crystal	system	theory	remark	C_Q(²H) [MHz]	quadrupolar asymmetry parameter ηQ
amorphous mixed oxide of indium, gallium and zinc in the atomic proportions 4:1:1	H atom (neighbours Ga at 1.78 Å (which has 4 O), In at 1.84 Å (5 O); nearest O at 2.47 and 2.48 Å) at an O vacancy with one H 4.2 Å away (charge -1; as H on metal; the missing O was bonded to 1 In and 2 Ga; the metals nearest to the vacant site are Zn at 1.7 Å, In at 1.8 Å, In at 2.3 Å, In at 2.4 Å and Ga at 3.5 Å)	LAK on r2SCAN geometries	such values missed their lab check, which had only other elements; a learned potential made the glass; metals trap two of the electrons, and in HSE06 such forms are almost never as stable as charge +1	0.073	0.15
amorphous InGaZnO4	H atom (neighbours Ga at 1.68 Å (which has 4 O), Zn at 1.75 Å (3 O); nearest O at 2.52 and 2.63 Å) at an O vacancy holding one H (charge -1; as H on metal; the missing O was bonded to 1 In, 2 Ga and 1 Zn; nearest metals Zn at 1.9 Å, Ga at 1.9 Å, In at 2.5 Å, Ga at 2.9 Å and Ga at 3.1 Å)	LAK on r2SCAN geometries	such values missed their lab check, which had only other elements; a learned potential made the glass; it may ionize in a larger cell; metals trap two of the electrons, and in HSE06 such forms are almost never as stable as charge +1; includes a lasting rearrangement of the glass	0.079	0.24
amorphous In-Zn oxide (In:Zn = 1:5)	H atom (neighbours Zn at 1.66 Å (which has 3 O), Zn at 1.76 Å (4 O), Zn at 2.22 Å (4 O); nearest O at 2.39 and 2.55 Å) at interstitial H (charge -1; as H on metal; nearest metals Zn at 1.7 Å, Zn at 1.8 Å, Zn at 2.2 Å, Zn at 2.7 Å and Zn at 2.7 Å)	LAK on r2SCAN geometries	such values missed their lab check, which had only other elements; a learned potential made the glass; usually not the lowest form at this charge	0.049	0.61
non-crystalline Ga-Zn oxide of metal composition Ga:Zn = 2:1	H atom (neighbours Zn at 1.75 Å (which has 3 O), Ga at 1.76 Å (3 O); nearest O at 2.45 and 2.50 Å) at an O vacancy with one H 3.0 Å away (charge -1; as H on metal; the missing O was bonded to 2 Ga and 2 Zn; the metals nearest to the vacant site are Ga at 1.1 Å, Ga at 1.7 Å, Zn at 2.5 Å, Ga at 3.2 Å and Zn at 3.4 Å)	HSE06 on r2SCAN geometries	such values missed their lab check, which had only other elements; a learned potential made the glass; metals trap two of the electrons; includes a lasting rearrangement of the glass	0.052	0.57
amorphous mixed oxide of indium, gallium and zinc in the atomic proportions 5:1:6	H atom (neighbours Zn at 1.58 Å (which has 3 O), In at 2.24 Å (3 O); nearest O at 2.40 and 2.73 Å) at an O vacancy with one H 3.7 Å away (charge -1; as H on metal; the missing O was bonded to 2 In and 2 Zn; the metals nearest to the vacant site are Zn at 1.8 Å, In at 2.0 Å, Zn at 2.3 Å, In at 2.7 Å and In at 3.4 Å)	LAK on r2SCAN geometries	such values missed their lab check, which had only other elements; a learned potential made the glass; it may ionize in a larger cell; metals trap two of the electrons, and in HSE06 such forms are almost never as stable as charge +1	0.060	0.31
non-crystalline In-Ga oxide of metal composition In:Ga = 1:2	H atom (of a hydroxyl; nearest O at 0.973 and 1.99 Å; its O has Ga at 1.85 Å (which has 4 O), In at 2.25 Å (4 O)) at interstitial H (charge -1; as a hydroxyl; nearest metals Ga at 2.5 Å, Ga at 2.6 Å, In at 2.7 Å, In at 3.2 Å and Ga at 3.2 Å)	DFT-r2SCAN	such values missed their lab check, which had only other elements; a learned potential made the glass; metals trap two of the electrons, and in HSE06 such forms are almost never as stable as charge +1	0.272	0.05
amorphous In-Ga-Zn oxide (In:Ga:Zn = 1:4:1)	H atom (of a hydroxyl; nearest O at 0.961 and 2.34 Å; its O has Zn at 1.96 Å (which has 4 O), Ga at 2.12 Å (5 O), In at 2.52 Å (6 O)) at interstitial H (charge -1; as a hydroxyl; nearest metals Ga at 2.4 Å, Zn at 2.4 Å, Ga at 2.5 Å, Ga at 2.5 Å and In at 2.8 Å)	HSE06 on r2SCAN geometries	such values missed their lab check, which had only other elements; a learned potential made the glass; metals trap two of the electrons, and in HSE06 such forms are almost never as stable as charge +1	0.317	0.07
amorphous mixed oxide of indium, gallium and zinc in the atomic proportions 3:2:1	H atom (of a hydroxyl; nearest O at 0.969 and 2.55 Å; its O has Ga at 2.04 Å (which has 5 O), In at 2.23 Å (6 O), In at 2.32 Å (6 O)) at interstitial H (charge -1; as a hydroxyl; nearest metals Ga at 2.5 Å, In at 2.7 Å, In at 2.9 Å, In at 2.9 Å and In at 3.0 Å)	LAK on r2SCAN geometries	such values missed their lab check, which had only other elements; a learned potential made the glass; it may ionize in a larger cell; metals trap two of the electrons, and in HSE06 such forms are almost never as stable as charge +1; includes a lasting rearrangement of the glass	0.293	0.05
amorphous mixed oxide of indium, gallium and zinc in the atomic proportions 1:1:4	H atom (of a hydroxyl; nearest O at 0.985 and 1.94 Å; its O has Zn at 2.03 Å (which has 4 O), Zn at 2.04 Å (4 O), Zn at 2.14 Å (4 O)) at interstitial H (charge -1; as a hydroxyl; nearest metals Zn at 2.5 Å, Zn at 2.5 Å, Zn at 2.5 Å, Zn at 2.8 Å and Ga at 3.2 Å)	HSE06 on r2SCAN geometries	such values missed their lab check, which had only other elements; a learned potential made the glass; it may ionize in a larger cell; metals trap two of the electrons, and in HSE06 such forms are almost never as stable as charge +1	0.238	0.02
non-crystalline In-Ga oxide of metal composition In:Ga = 1:5	H atom (neighbours Ga at 1.58 Å (which has 3 O), In at 2.17 Å (5 O); nearest O at 2.44 and 2.59 Å) at an O vacancy with one H 3.0 Å away (charge -1; as H on metal; the missing O was bonded to 3 Ga; the metals nearest to the vacant site are Ga at 1.4 Å, Ga at 1.7 Å, Ga at 2.2 Å, Ga at 3.5 Å and Ga at 3.5 Å)	LAK on r2SCAN geometries	such values missed their lab check, which had only other elements; a learned potential made the glass; metals trap two of the electrons, and in HSE06 such forms are almost never as stable as charge +1; includes a lasting rearrangement of the glass	0.084	0.14
amorphous Ga-Zn oxide (Ga:Zn = 5:1)	H atom (of a hydroxyl; nearest O at 0.967 and 2.47 Å; its O has Ga at 2.02 Å (which has 5 O), Ga at 2.04 Å (5 O)) at interstitial H (charge -1; as a hydroxyl; nearest metals Ga at 2.4 Å, Ga at 2.5 Å, Ga at 2.9 Å, Ga at 3.0 Å and Ga at 3.2 Å)	DFT-r2SCAN	such values missed their lab check, which had only other elements; a learned potential made the glass; metals trap two of the electrons; includes a lasting rearrangement of the glass	0.299	0.02
non-crystalline In-Zn oxide of metal composition In:Zn = 5:1	H atom (neighbours In at 1.87 Å (which has 4 O), In at 2.04 Å (5 O); nearest O at 2.41 and 2.62 Å) at interstitial H (charge -1; as H on metal; nearest metals In at 1.9 Å, In at 2.0 Å, In at 2.8 Å, Zn at 3.0 Å and In at 3.2 Å)	HSE06 on r2SCAN geometries	such values missed their lab check, which had only other elements; a learned potential made the glass; usually not the lowest form at this charge; includes a lasting rearrangement of the glass	0.058	0.08
amorphous mixed oxide of indium, gallium and zinc in the atomic proportions 1:2:1	H atom (neighbours Ga at 1.54 Å (which has 3 O); nearest O at 2.73 and 2.85 Å) at interstitial H (charge -1; as H on metal; nearest metals Ga at 1.5 Å, Ga at 2.6 Å, Ga at 2.8 Å, Ga at 3.4 Å and Zn at 3.4 Å)	HSE06 on r2SCAN geometries	such values missed their lab check, which had only other elements; a learned potential made the glass; usually not the lowest form at this charge; includes a lasting rearrangement of the glass	0.083	0.03
non-crystalline Ga-Zn oxide of metal composition Ga:Zn = 1:5	H atom (neighbours Zn at 1.78 Å (which has 3 O), Zn at 1.79 Å (3 O), Zn at 1.92 Å (3 O); nearest O at 2.92 and 2.93 Å) at an O vacancy holding two H (charge 0; as two H on metals; the missing O was bonded to 4 Zn; nearest metals Zn at 1.6 Å, Zn at 2.1 Å, Zn at 2.1 Å, Zn at 2.7 Å and Zn at 3.5 Å)	HSE06 on r2SCAN geometries	such values missed their lab check, which had only other elements; a learned potential made the glass; includes a lasting rearrangement of the glass	-0.042	0.67
amorphous mixed oxide of indium, gallium and zinc in the atomic proportions 5:1:3	H atom (of a hydroxyl; nearest O at 0.986 and 1.72 Å; its O has In at 2.25 Å (which has 3 O), In at 2.27 Å (6 O), In at 2.34 Å (6 O)) at interstitial H (charge -1; as a hydroxyl; nearest metals In at 2.3 Å, Zn at 2.5 Å, In at 2.5 Å, In at 2.7 Å and Zn at 3.0 Å)	HSE06 on r2SCAN geometries	such values missed their lab check, which had only other elements; a learned potential made the glass; metals trap two of the electrons, and in HSE06 such forms are almost never as stable as charge +1; includes a lasting rearrangement of the glass	0.233	0.04
amorphous In-Zn oxide (In:Zn = 1:1)	H atom (neighbours Zn at 1.71 Å (which has 3 O), In at 1.99 Å (4 O), In at 2.13 Å (5 O); nearest O at 2.74 and 2.84 Å) at an O vacancy holding one H (charge +1; as H on metal; the missing O was bonded to 2 In and 2 Zn; nearest metals Zn at 1.9 Å, In at 2.1 Å, In at 2.2 Å, Zn at 2.3 Å and Zn at 3.0 Å)	LAK on r2SCAN geometries	such values missed their lab check, which had only other elements; a learned potential made the glass	-0.041	0.85